Simulation summary

HSE06 hybrid DFT gives the point defect v_Ca in Ca1 Hf4 O12 Sr3 (space group Pm) a double donor level (2+/1+) above Ev of 0.32 eV and a double donor level (2+/1+) below Ec of 5.59 eV.
r²SCAN+rVV10 with HSE06 band edges predicts that the point defect v_Se in As1 Cs1 Se2 (space group Pbca) (site 8c at 0.14 0.03 0.42, in the growth that favours it most) (remark: further charges may be stable) has a defect formation energy at the valence band maximum (q = +1) of 0.62 eV and a defect formation energy at the valence band maximum (q = 0) of 1.14 eV.
r2SCAN meta-GGA predicts that the (11-20) surface of Ba3Y(BO3)3 (space group R-3) (ending in BaO over Ba, from the bulk band edges) has a CBM depth below vacuum of -1.13 eV.
r2SCAN meta-GGA gives the interchange of one Al atom and one Si atom in tau4-FeAl₃Si₂ (space group Pbcn) (charge: 0) an energy cost of swapping two nearby atoms of 0.30 eV.
r²SCAN with HSE06 band edges gives the point defect Hf_Ca in Al2 Ca2 Hf2 O9 (space group Pbcn) a double donor level (2+/1+) above Ev of 5.33 eV, a double donor level (2+/1+) below Ec of 1.51 eV, a donor level (1+/0) above Ev of 5.62 eV, a donor ionization energy (1+/0) of 1.22 eV, an acceptor ionization energy (0/1-) of 5.72 eV and an acceptor level (0/1-) below Ec of 1.12 eV.
HSE06 hybrid DFT gives the Ga_Al-Ga_Al associate in wurtzite AlN (remark: shallow levels aren't counted) a sole stable charge state q of 0 e.
r2SCAN meta-GGA predicts that Ga1 O6 Rh1 Sr3 (112̄0) (space group R3̄c) (terminated by 2 Sr over 2 O) has a γ_surf of 1.08 J/m².
HSE06 hybrid DFT predicts that the Ti_Zr-Ca_Zr associate in m-ZrO₂ has a μ_spin(q = -2) of 0 μB and a μ_spin(q = -3) of 1 μB.